Computed values

monoclinic Sc-Mg-Zr compound Sc₆MgZr₃ in P2₁/m was studied in r²SCAN, where its ρλ figure of merit along the worst transport axis equals 65.1 ×10⁻¹⁶ Ω m² and its spin polarization of the current equals -1 %.
Within r²SCAN, orthorhombic HgP₂ (mercury phosphide) in Pna2₁ is found to have a modulus of elasticity in shear of 32.7 GPa, a Young's modulus (Y) of 83.5 GPa, a Poisson's ratio (μ) of 0.28, a D_calc of 6.30 g cm⁻³, a bulk modulus of 62.2 GPa and a universal anisotropy index A^U of 0.28.